Calculated properties

compound & symmetry & method & result \\
\hline
Sc$_8$FeAl$_2$ & C2/m & r²SCAN & nearest neighbours (Sc–Fe) 2.68 Å; nearest neighbours (Sc–Al) 2.84 Å \\
CrCoRh$_2$ & I4/mmm & r²SCAN & nearest neighbours (Co–Rh) 2.62 Å; nearest neighbours (Cr–Rh) 2.62 Å \\
Hf2NbIn & P4/mmm & r²SCAN & nearest neighbours (Hf–Nb) 2.94 Å; nearest neighbours (Hf–In) 3.08 Å \\
ScPt$_2$Si$_2$ & P4/nmm & r²SCAN & nearest neighbours (Pt–Si) 2.33 Å; nearest neighbours (Sc–Si) 2.93 Å \\
Mn$_3$SnO$_6$ & Pc & r2SCAN+U & nearest neighbours (Mn–O) 1.87 Å; nearest neighbours (Sn–O) 2.02 Å \\
Cr$_4$GaSnN$_2$ & P-6m2 & r²SCAN & nearest neighbours (Cr–N) 1.99 Å; nearest neighbours (Cr–Ga) 2.71 Å; nearest neighbours (Cr–Sn) 2.85 Å \\
BaInGa & P4/nmm & r²SCAN & nearest neighbours (In–Ga) 2.95 Å; nearest neighbours (Ba–Ga) 3.48 Å \\
PdBi & P2$_1$/c & r²SCAN & nearest neighbours (Pd–Bi) 2.85 Å; nearest neighbours (Pd–Pd) 2.88 Å \\